CsRbNbVN4 (F-43m) by HSEsol (remark: doubtful) → directional harmonic mean hole mass ⟨1/mh*⟩⁻¹ 0.378 m_0
HfZrMoRh (F-43m) by r2SCAN+SOC → density of states within about 0.4 eV of the Fermi energy 0.805 states/eV per atom
ScNiSn (Pnma), (100)-oriented surface, slab thickness = 13.2 Å by DFT (LDA) → E_vac − EF 4.2 eV
TiTa3O6 (R-3), Cl substituting for O (4-fold site), 1 in 24 by DFT (r2SCAN) → largest single-site spin moment (m_max) 0.177 Bohr magnetons
L12 Fe3Ge, iron-site silicon, substitution level 1/24 by rMS-RPBEl → density of states within about 0.4 eV of the Fermi energy 0.666 states/eV per atom, degree of spin polarisation around EF -25.34 %, total spin magnetic moment of the cell 48.09 Bohr magnetons, largest single-site spin moment (m_max) 2.580 Bohr magnetons
Ni2AgCuIn8 (P422), (110) surface, 13.9 Å film by HISS → density of states within about 0.2 eV of the Fermi energy 0.368 states/eV per atom
ScTaRuIr (F-43m) by DFT (r2SCAN) → density of states within about 0.4 eV of the Fermi energy 0.797 states/eV per atom
ZrNiSi2 (Cmcm), (100)-oriented surface, slab thickness = 9.2 Å by DFT-PBEsol → density of states within about 0.2 eV of the Fermi energy 0.477 states/eV per atom
PtPd4Ni4 (I4/mmm), (110)-oriented surface, slab thickness = 11.3 Å by hybrid DFT (HSE06) (remark: doubtful: the cells may be in different spin or electronic states, so their differences needn't come from the stated change) → density of states within about 0.2 eV of the Fermi energy 0.285 states/eV per atom, degree of spin polarisation around EF -31.86 %, largest single-site spin moment (m_max) 1.455 Bohr magnetons
Au2Cu, slab model of the (001) surface, thickness ≈ 11 Å by HISS (remark: doubtful) → density of states within about 0.2 eV of the Fermi energy 0.245 states/eV per atom
NiAs-type baria, (10-10)-oriented surface, slab thickness = 6.5 Å by mBEEF → conduction band minimum below the vacuum level 0.9 eV; vs measured: BaO (Fm-3m): electron affinity = 1 eV
Zr2TeSe3 (Pmn21) by HSE06+D3(BJ) → calculated band gap 0.5 eV
CdAl4Sb3AsSe (Pm) by DFT-PBEsol → average bond length from As to its 4 closest atoms 2.520 Å, average bond length from Sb to its 4 closest atoms 2.659 Å
Ag4Al3, slab model of the (100) surface, slab thickness ca. 11 Å, Miller indices {211} in the underlying cubic lattice, Li substitution at the outermost Ag positions by DFT-PBEsol → density of states within about 0.2 eV of the Fermi energy 0.311 states/eV per atom
CdHg2Zn2Se5 (Imm2) by PET-MAD-S 1.6 (machine-learned potential) → formation energy per atom -0.6 eV atom⁻¹
Sr3PbCu2O6 (C2) by DFT-PBEsol → atomic volume 14 Å³ per atom